Er-doped wurtzite AlN with Er on 8.33% of cation sites, fully relaxed, one Al₄₄Er₄N₄₈ SQS, uniform switching through the layered hexagonal (P6_3/mmc) structure by HSE06 on r2SCAN+rVV10 geometries (remark: 4f levels left out) -> calculated Eg (at the transition state) 4.10 eV
the gas-phase dissociation TeO2Cl → TeOCl + O by B2GP-PLYP-D3(BJ)//ωB97X-D3(BJ) (remark: not checked against measurements) -> BDE at 0 K 2.23 eV